Computed values

With HSE06-D3//r2SCAN+rVV10, we obtain for Ti(OMe)4 adsorbed on hydroxylated anatase TiO2(001), with 4.7 terminal OH per nm² (molecular adsorption, coverage 0.78 nm⁻²) (remark: not checked against measurements; the real surface's reconstruction is left out; counts from the monomer, though the vapour can be largely dimers) an adsorption energy (negative if bound) of -2.31 eV. Calculations on the Si_In-H complex near the amorphous Al2O3/bixbyite In2O3(001) interface (depth into In2O3 (bixbyite) from interface 1: 3.7 Å) with HSE06 (remark: one site in one model; not checked against measurements) yield a binding energy (positive if bound) relative to interstitial H 7.3 Å into the bixbyite In2O3 (Fermi level at the VBM of bixbyite In2O3) of 0.28 eV, a binding energy (positive if bound) relative to interstitial H 7.3 Å into the bixbyite In2O3 (Fermi level at mid-gap of bixbyite In2O3) of 0.28 eV and a binding energy (positive if bound) relative to interstitial H 7.3 Å into the bixbyite In2O3 (Fermi level at the CBM of bixbyite In2O3) of 0.28 eV. With HISS, we obtain for near-interface regular Zn–O bond, a-SiO2 on a-InGaZnO4 (0.6 Å into the amorphous SiO2 from interface 1, total charge 0, reaction: Zn-O + HF → Zn-F + H-O) (remark: one path at one site in one model; an end point may not be fully relaxed; not checked against measurements) a forward barrier of 1.25 eV, a reverse barrier of 0.16 eV and a reaction energy (final less initial state) of 1.09 eV. Calculations on an Al atom (bonded to 3 C, and to 2 Ni and Al of the surface) of intact adsorbed AlMe3 on bare NiAl (110) substrate (θ = 1.08 nm⁻²) with RPBE ΔSCF on r2SCAN+rVV10 geometries (remark: its lab check passed, but had no case like this; its calibration, in a metal, may not carry over) yield a core-level Al 2p3/2 binding energy (from the Fermi level, calibrated to one measured line) of 72.41 eV. Calculations on the gas-phase dissociative ionization e⁻ + SiEt4 → SiEt3⁺ + C2H5 + 2 e⁻ with r2SCAN-D4//ωB97X-D3(BJ) (remark: not checked against measurements) yield a thermochemical threshold energy at 0 K of 9.47 eV. With HISS, we obtain for O-site N in amorphous In-Zn mixed oxide ([In]:[Zn] = 1:2) (O site, first shell in the undefected cell: 2 Zn at 1.96, 2.03 Å + 2 In at 2.06, 2.46 Å) (remark: a learned potential made the glass; not checked against measurements, and a related check on crystals missed; one site in one model) a reaction energy of filling the O vacancy (negative if favourable) (from ½N2, charge 0 when empty and -1 when filled, Fermi level at the conduction band minimum) of 0.95 eV and a reaction energy of filling the O vacancy (negative if favourable) (from ½N2, charge +2 when empty and -1 when filled, Fermi level at the conduction band minimum) of -1.63 eV. Calculations on an In atom (with a share of the trapped electrons; neighbours O at 2.27, 2.30, 2.35, 2.44 and 2.51 Å; H at 2.03 Å; nearest metal Ga at 2.73 Å; 1.74 Å from the defect) at an O vacancy holding one H (charge -1; as H on metal; the missing O was bonded to 2 In and 1 Ga; nearest metals Ga at 1.7 Å, In at 1.8 Å, In at 2.2 Å, Ga at 3.3 Å and Zn at 3.5 Å) in a-InGaZnO4 (cooling rate 3 K/ps) with LAK on r2SCAN geometries (remark: such values missed their lab check, which had only other elements; a learned potential made the glass; it may ionize in a larger cell; metals trap two of the electrons, and in HSE06 such forms are almost never as stable as charge +1) yield a quadrupole coupling C_Q of ¹¹⁵In of -251 MHz and a field-gradient asymmetry η of 0.84. With r2SCAN + T-matrix and Boltzmann transport, we obtain for an interstitial silicon atom (Si_i) in wurtzite GaN (P63mc) (q = +4, defect density 1×10²⁰ cm⁻³, without phonon-carrier scattering) (remark: this method missed its lab check on dopants that give free carriers; the defect's scattering is probably a little low) a lattice thermal conductivity at 300 K (perpendicular to c) of 84.1 W/(m K) and a lattice thermal conductivity at 300 K (along c) of 69.7 W/(m K). Calculations on the gas-phase dissociative electron attachment e⁻ + MgMe(NH2) → MgMe⁻ + NH2 with CCSD(T)//ωB97X-D3(BJ) (remark: not checked against measurements) yield a thermochemical threshold energy at 0 K of 2.73 eV. With PBEsol, we obtain for a single Mo adatom on the Cu(100) surface whose outermost layer is one-quarter Ag (remark: the same calculation in r2SCAN+rVV10 missed its lab check on metal adatoms; the adatom is metastable, as it's lower once it enters or rearranges the surface; the added element's arrangement is assumed) an adsorption energy from the free atom (negative if bound) of -2.959 eV. With harmonic transition-state theory on optB88-vdW//rev-vdW-DF2, we obtain for the reaction RuF* → Ru* + F* on Ru(0001) precovered with 7.9 SiF per nm² (slab cell with a surface area of 1.02 nm²) (remark: the same calculation in rev-vdW-DF2 missed its lab check on clean surfaces' barriers; the layer rearranges into a lower form than its reference; the layer has a lower arrangement that the search missed; the barrier may be too high, as the path starts above the reactants' lowest state; counts from the reactant's rearranged layer; the top may be too high, as its layer is in a higher form than the reactant's; the search may have missed a lower arrangement of the layer; a lower path, on which other bonds change too, may exist) a log10 of the forward rate constant in s⁻¹ (200 °C) of -6.7, a log10 of the forward rate constant in s⁻¹ (300 °C) of -3.3 and a log10 of the forward rate constant in s⁻¹ (400 °C) of -1.0. With r2SCAN + SOC, we obtain for alpha-MoB (DFT-r2SCAN optimised crystal structure) a mean Fermi velocity of 6.51 ×10⁵ m/s.